Y$_2$Mo$_4$O$_{15}$ (P2$_1$/c)
functional: r²SCAN
slope of E$_g$ versus pressure: 10.0 meV/GPa
calculated band gap volume deformation potential: -0.43 eV
calculated direct-gap volume deformation potential a$_V$: 0.47 eV
incompressibility K: 43.3 GPa

Pd5GeBi (P4/mmm)
functional: r²SCAN
remark: metallic, and in good metals electrons carry most of the heat
B/G ratio: 3.76
longitudinal speed of sound: 4.16 km s⁻¹
transverse sound velocity: 1.84 km s⁻¹
Debye velocity: 2.08 km s⁻¹
Debye temperature T$_D$: 242 K
minimal lattice thermal conductivity (k$_{min}$): 0.66 W/m-K

Sm$_2$ReC$_2$ (Pnma)
functional: r²SCAN
spectral reflectance R(λ) at 450 nm: 40 %
spectral reflectance R(λ) at 550 nm: 43 %
spectral reflectance R(λ) at 633 nm: 43 %
spectral reflectance R(λ) at 650 nm: 43 %

BaGeB$_2$Se$_6$ (P1)
functional: r²SCAN
effective electron mass at 18° to the ab-plane normal: 1.0 m0
conduction-band effective mass at 16° from [11$\bar{1}$]: 2.0 m0
conduction-band effective mass at 12° from [1$\bar{1}$0]: 3.5 m0

BaIn$_2$ZrCl$_8$ (P2/m)
functional: r2SCAN+rVV10
m*$_e$ (∥ layers): 3.6 m0
m$_e$* (DOS): 3.3 m0
conduction band effective density of states N$_c$ at 300 K: 1.5e+20 per cm³
energy separation to the next conduction band: 0.05 eV
effective mass (holes): 1.1 m0
hole mass m$_h$ along the layers: 0.92 m0

Ba$_3$Th$_2$ZrAs$_6$ (C2/m)
functional: r2SCAN+rVV10
magnitude of C$_Q$(Zr): 0.789 MHz
Zr NQR frequency ν$_{NQR}$ (highest line): 0.235 MHz

Sr$_2$AlSbTe$_5$ (Cmc2$_1$)
functional: r2SCAN+rVV10
hole effective mass along the a axis: 0.29 m0
hole mass parallel to the c-axis: 0.39 m0
m*$_h$,b: 1.1 m0

BaMnCr2O8 (P-3m1)
functional: r2SCAN+U
single-crystal elastic constant C11: 108 GPa
single-crystal elastic constant C12: 54.9 GPa
single-crystal elastic constant C13: 40.0 GPa
single-crystal elastic constant C33: 82.0 GPa
single-crystal elastic constant C44: 24.6 GPa
single-crystal elastic constant C14: 10.0 GPa

Mn$_2$P$_4$O$_{13}$ (P2$_1$/c)
functional: r2SCAN+U
distance between the nearest phosphorus and oxygen atoms: 1.48 Å
distance between the nearest manganese and oxygen atoms: 1.87 Å

Ca$_2$PbSe$_3$ (Immm)
functional: r2SCAN+rVV10
electric field gradient V$_{zz}$ at Ca: 0.31 ×10²¹ V/m²
η of the EFG at Ca: 0.44
magnitude of C$_Q$(Ca): 0.303 MHz
Ca NQR frequency ν$_{NQR}$ (highest line): 0.064 MHz
electric field gradient V$_{zz}$ at Pb: -8.97 ×10²¹ V/m²
η of the EFG at Pb: 0.02

YHf$_4$S$_8$ (R$\bar{3}$m)
functional: r²SCAN
400–700 nm absorption cross section per volume of a sphere in water in the small-particle limit: 6.9 μm²/μm³
700–1350 nm absorption cross section per volume of a sphere in water in the small-particle limit: 20 μm²/μm³

CaPtP (P-6m2)
functional: r²SCAN
Fermi-level density of states g(E$_F$) in the presence of SOC: 0.43 per eV per atom
atomization energy per atom with SOC: 4.78 eV atom⁻¹

C$_{12}$H$_{22}$N$_2$O$_2$S$_2$ (P$\bar{1}$)
functional: r2SCAN+rVV10
single-crystal elastic constant C44: 6.2 GPa
single-crystal elastic constant C55: 9.8 GPa
single-crystal elastic constant C66: 5.4 GPa
single-crystal elastic constant C14: -0.1 GPa
single-crystal elastic constant C15: 0.3 GPa
single-crystal elastic constant C16: -3.4 GPa

UCuP2 (I4/mmm)
functional: r²SCAN
L* value: 76
CIELAB a*: 0.00
CIELAB b* (+ yellow, − blue): 2
C* (CIELAB color): 2

Sr3CaSn16 (Imm2)
functional: r²SCAN
Fermi-level density of states g(E$_F$) in the presence of SOC: 0.51 per eV per atom

KHgBC$_3$N$_3$Cl (P2$_1$/c)
functional: r²SCAN
average Bader volume of K: 21.3 Å³
average Bader volume of Hg: 30.1 Å³
average Bader volume of B: 3.3 Å³
average Bader volume of C: 12.0 Å³
average Bader volume of N: 22.3 Å³
average Bader volume of Cl: 34.5 Å³